At the optB86b-vdW level, the (100) facet of W2MoSi6 (C2/m) (t_film = 17.8 Å) (remark: doubtful: it includes the strain energy of another functional's geometry) shows a surface energy per unit area of 2.7 J/m². According to GGA-PBE, AlGa3P4 (P-43m) has an atomic volume of 21 Å3/atom. According to SevenNet-l3i5 (machine-learned potential), the (11-20) facet of β-sodium disulfide (t_film = 9.0 Å) has a surface energy per unit area of 0.4 J/m². At the GGA-PBE level, Zr2Si (I4/mcm) shows a DOS within ~0.4 eV of EF of 0.584 states/eV per atom. According to GGA-PBE, the (001) facet of titanium dioxide(B) (C2/m) (t_film = 19.0 Å) has an electron affinity of 4.4 eV. Experimentally, TiO2 (phase not stated) has an electron affinity of 3.9 eV. According to PBE+D3(BJ), neutral Vac_W (next to 6 S) in ordered W0.5Mo0.5S1.5Te0.5 (P3m1) (36-atom supercell, elemental reference states) has a formation enthalpy of 5.7 eV. At the r²SCAN level, the (010) facet of TiVO4 (Cmmm) (t_film = 6.6 Å) shows an ionization potential (IP) of 5.7 eV. At the r²SCAN level, neutral Vac_Pb (next to 4 Ge) in PbSiGe2 (P3m1) (32-atom simulation cell) shows an avg. 1NN radial relaxation around the defect (+ outward, − inward) of -0.613 Å and a maximum host-atom displacement Δr_max of 0.783 Å. According to PBE+D3(BJ), the (110) facet of LiBiI4 (Imma) (t_film = 12.5 Å) has a computed minimum direct energy gap of 1.955 eV. At the GGA-PBE level, the (0001) surface of WSn2 (P6222) (12.5 Å film) shows a workfunction of 4.2 eV. At the r²SCAN level, B_Si (next to 1 Ge and 3 Si) in SnGeSi (P3m1) (doped with 25% boron) shows an a-axis lattice constant of 4.050 Å, a lattice parameter c of 10.24 Å, an average of the 4 shortest interatomic distances from the doping site of 2.298 Å and a volumetric strain based on volume per atom of -5.552 %. At the r²SCAN level, the (11-20) facet of ordered InP0.5Sb0.5 (R-3m) (t_film = 8.0 Å) shows a workfunction of 4.2 eV. According to r2SCAN+SOC, the (11-20) facet of ThPb (R-3m) (t_film = 8.7 Å) has a workfunction of 3.2 eV. At the GGA-PBE level, neutral Vac_Se in thallium bismuth selenide (TlBiSe2) (R-3m) (28-atom supercell, elemental reference states) (remark: doubtful: it includes the strain energy of another functional's geometry) shows a formation enthalpy of 1.4 eV. At the PW91 level, the (110) facet of white tin (tin) (t_film = 12.4 Å) shows a DOS within ~0.2 eV of EF of 0.570 states/eV per atom. At the SevenNet-0 (machine-learned potential) level, the (110) facet of MgLu2Ga (Fm-3m) (t_film = 10.0 Å) shows a surface energy per unit area of 0.7 J/m². According to PBE+D3(BJ), Pb3Si2GeCl18 (R32) (remark: doubtful: the cell and its end members may not have kept one structure) has an enthalpy of mixing ΔH_mix from the P312 end members PbGeCl6 and PbSiCl6 of -0.016 meV/atom. According to DFT-LDA, the (100) surface of CaMnO3 (Pnma) (10.6 Å film) (remark: not the ground state) has an electron affinity of 5.3 eV. At the HSE06@PBE level, the (11-20) facet of 4H-zinc sulfide (P63mc) (t_film = 5.7 Å) shows a computed minimum direct energy gap of 3.883 eV. As measured, bulk ZnS (4H, P63mc) has a band gap of 3.85 eV. At the revPBE level, a neutral S vacancy (next to 3 W) in NbWS4 (P-6m2) (24-atom cell, from the pure elements) (remark: doubtful: it includes the strain energy of another functional's geometry) shows a formation enthalpy of 3.0 eV. At the PET-OMAD-S (machine-learned potential) level, a neutral Si interstitial in tetragonal SiS2 (I-42d) (30-atom cell, Si-rich) shows a formation enthalpy of 2.9 eV. At the PBE+D3(BJ) level, a sheet of ZnSn3O4 (I4mm) (3-layer) (remark: doubtful) shows an electron affinity of 3.6 eV. At the GGA-PBEsol level, the (100) surface of WTiO4 (Imm2) (6.0 Å film) shows an ionization potential (IP) of 4.0 eV. According to DFT-LDA, FeB-type lanthanum monosilicide (Pnma) has a DOS within ~0.4 eV of EF of 0.777 states/eV per atom. At the DFT-LDA level, the (100) surface of WIrO4 (P-421m) (9.2 Å film) shows an ionization potential (IP) of 5.7 eV. At the rev-vdW-DF2 level, cupric oxide (CuO) (P42/mmc) shows a DOS within ~0.2 eV of EF of 0.539 states/eV per atom and an average Fermi velocity of 3.067 10⁵ m/s. At the GGA-PBEsol level, the (010) surface of Ta3WMo2 (Amm2) (8.0 Å film) shows a workfunction of 4.0 eV. At the GGA-PBEsol level, O_N (next to 2 Al and 2 Ga) in GaAl2N3 (P2) (1/12 substitution) (remark: doubtful: it relaxed to a cell whose proportions differ from the given one's by over 8%) shows a substitution energy of -0.6 eV. At the GGA-PBE level, the (001) facet of Ti2NbN3 (I4/mmm) (t_film = 19.2 Å) shows a DOS within ~0.2 eV of EF of 0.431 states/eV per atom. According to r²SCAN, C15 HfW2 (Fd-3m) has a DOS within ~0.4 eV of EF of 0.408 states/eV per atom. At the GGA-PBE level, Li4AgCl5 (I4/mmm) shows a hole effective mass (harmonic mean over directions) of 0.601 m₀, an isotropic shear modulus μ (Hill approximation) of 13.81 GPa, a Young's modulus E in the Hill approximation of 36.28 GPa, a second-order elastic constant C11 of 57.02 GPa and a second-order elastic constant C12 of 21.96 GPa. According to DFT-LDA, a sheet of MoSTe (R3m) (1L) has a computed minimum direct energy gap of 1.430 eV.